Calculated properties

[HSE06] orthorhombic-I ZrO₂ [Pbca], (010)-oriented surface, 5.0 Å film: electron affinity (EA) = 3.01 eV [experiment: ZrO2 (phase not stated): electron affinity = 2.4 eV]
[HSE06] Ga5Ge [Cmmm] (remark: doubtful: it includes the strain energy of another functional's geometry): E_f = 0.13 eV atom⁻¹
[HSE06] Zn₂Cd₃MgO₆ [Cm], Mn-on-Zn substitution (site 1 of 2), 1 in 4 (remark: doubtful): calculated largest eigenvalue gap in the neighborhood of the Fermi level = 1.116 eV
[HSE06] Al₂ScN₃ [P3m1]: calculated largest eigenvalue gap in the neighborhood of the Fermi level = 4.220 eV, calculated energy of the lowest unoccupied state relative to the highest occupied state = 4.220 eV
[PBEsol] Sn₄Ir₃RhCa₂ [C222]: N(E) within ~0.4 eV of E_F = 0.492 states/eV per atom
[HSE06] Ga₂Pt₄Sr [P4₂/mnm], neutral interstitial B atom, 28-atom cell: N(E) within ~0.4 eV of E_F = 0.275 states/eV per atom
[LDA] CuIr [C2/m], (100)-oriented surface, 4.3 Å film: N(E) within ~0.2 eV of E_F = 1.585 states/eV per atom
[PBEsol] wolframite InTaO4 [P2/c], Nb substituting for In, 1 in 4: substitution energy = -0.67 eV
[PBEsol+SOC] GaCo₃Sc₂ [P6₃/mmc]: N(E) within ~0.4 eV of E_F = 1.229 states/eV per atom
[vdW-DF3-opt2] In₄Ni₃ [C2/m], (001)-oriented surface, 14.7 Å film (remark: doubtful: it includes the strain energy of another functional's geometry): γ_surf = 1.08 J/m²
[PBEsol] Al₃Pd₂Nb [P4/mmm], Hf-on-Nb substitution, 1 in 4: substitution energy = -0.30 eV
[optB88-vdW] NaGeSbO₅ [C2/c], Ga-on-Ge substitution, 1 in 6 (remark: doubtful: it includes the strain energy of another functional's geometry): substitution energy = 1.26 eV
[PBEsol+DMFT] Rb2NaRhCl6 [P-3m1]: max. long-lived d moment (PM state) = 0.000 Bohr magnetons, max. d-shell μ_inst = 1.082 Bohr magnetons
[optB88-vdW] MoTaS₃Te [Pm]: N(E) within ~0.4 eV of E_F = 0.359 states/eV per atom
[r²SCAN] CrZrB [P4/nmm], neutral Zr-site vacancy, 24-atom cell: average outward movement of the atoms coordinating the defect site = 0.053 angstrom, displacement d_max of the most displaced host atom = 0.100 angstrom
[r²SCAN] SnIn₄Ag₃Sr₂ [P-4m2], neutral Sr antisite on the In site (site 1 of 3), 30-atom cell, from the pure elements: formation energy E_f = 0.79 eV